Compound & Case & Method & Remark & Result \\
\hline
amorphous InGaO_x (In/Ga = 1/5) & Ga atom (bonded to 5 O; to 4 O without the defect; 3.31 Å from the defect) at interstitial H (charge -1; as H on metal; nearest metals Ga at 1.5 Å, Ga at 2.2 Å, Ga at 2.6 Å, Ga at 3.2 Å and Ga at 3.3 Å) & r2SCAN & such values missed their lab check; a learned potential made the glass; usually not the lowest form at this charge & ⁷¹Ga C_Q -18.0 MHz; η (EFG) 0.45 \\
In-Ga-Zn oxide (amorphous, 1:4:1 metal atomic ratio) & Ga atom (bonded to 4 O; 3.76 Å from the defect) at interstitial H (charge +1; as a hydroxyl; nearest metals Zn at 2.5 Å, Ga at 2.6 Å, In at 2.6 Å, Ga at 2.8 Å and Ga at 2.8 Å) & HSE06 on r2SCAN geometries & such values missed their lab check; a learned potential made the glass; includes a lasting rearrangement of the glass & ⁷¹Ga C_Q 24.3 MHz \\
amorphous In-Ga oxide (In:Ga = 1:2) & Ga atom (bonded to 5 O; 3.35 Å from the defect) at an O vacancy (charge +2; the missing O was bonded to 1 In and 2 Ga; nearest metals Ga at 2.1 Å, Ga at 2.2 Å, In at 2.9 Å, In at 3.3 Å and Ga at 3.4 Å) & r2SCAN & such values missed their lab check; a learned potential made the glass & ⁷¹Ga C_Q -29.0 MHz; η (EFG) 0.59 \\
amorphous GaZnO_x (Ga/Zn = 5/1) & Ga atom (bonded to 4 O; to 5 O without the defect; 2.28 Å from the defect) at an O vacancy holding one H (charge +1; as H on metal; the missing O was bonded to 3 Ga; nearest metals Ga at 1.7 Å, Ga at 2.3 Å, Ga at 2.5 Å, Ga at 2.9 Å and Ga at 3.3 Å) & HSE06 on r2SCAN geometries & such values missed their lab check; a learned potential made the glass & ⁷¹Ga C_Q 26.1 MHz \\
amorphous GaZnO_x (Ga/Zn = 2/1) & Ga atom (neighbours O at 1.82, 1.85, 1.90 and 1.91 Å; nearest metal Ga at 3.02 Å; 2.16 Å from the defect) at an O vacancy (charge +2; the missing O was bonded to 2 Ga and 2 Zn; nearest metals Ga at 2.2 Å, Zn at 2.4 Å, Ga at 2.4 Å, Zn at 2.7 Å and Zn at 2.8 Å) & LAK on r2SCAN geometries & such values missed their lab check; a learned potential made the glass & ⁷¹Ga C_Q 28.2 MHz; η (EFG) 0.44 \\
In-Ga-Zn oxide (amorphous, 2:3:1 metal atomic ratio) & Ga atom (bonded to 4 O; 2.34 Å from the defect) at interstitial H (charge -1; as H on metal; nearest metals In at 1.8 Å, Zn at 1.9 Å, Ga at 2.3 Å, In at 2.6 Å and In at 3.5 Å) & r2SCAN & such values missed their lab check; a learned potential made the glass; usually not the lowest form at this charge; includes a lasting rearrangement of the glass & ⁷¹Ga C_Q 19.2 MHz; η (EFG) 0.51 \\
amorphous GaZnO_x (Ga/Zn = 1/1) & Ga atom (bonded to 5 O at 1.86 to 2.23 Å), quenched structure 4, no defects & HSE06 on r2SCAN geometries & such values missed their lab check; a learned potential made the glass & ⁷¹Ga C_Q -16.8 MHz \\
a-Ga2O3 & Ga atom (bonded to 5 O; 2.87 Å from the defect) at an O vacancy holding one H (charge +1; as H on metal; the missing O was bonded to 3 Ga; nearest metals Ga at 1.7 Å, Ga at 1.9 Å, Ga at 2.8 Å, Ga at 2.9 Å and Ga at 3.2 Å) & HSE06 on r2SCAN geometries & such values missed their lab check; a learned potential made the glass & ⁷¹Ga C_Q -17.3 MHz \\